Calculated properties

## gas-phase dissociative ionization e⁻ + MgCp(OtBu) → MgCp⁺ + OtBu + 2 e⁻
r²SCAN-D4//ωB97X-D3(BJ) results
remark: not checked against measurements
0 K thermochemical threshold energy: 10.54 eV

## the reaction Ir(EtCp)(chd)* → Ir(EtCp)* + chd* on Ir(111) precovered with 5.6 CO per nm², 1.61 nm² cell, chd: 1,3-cyclohexadiene
RPBE//rev-vdW-DF2 results
remark: the barrier may be too high, as the path starts above the reactants' lowest state; DFT didn't follow the whole path; the reactant is unbound in this method, so this means little
energy barrier for the surface reaction from the adsorbed initial state: 2.05 eV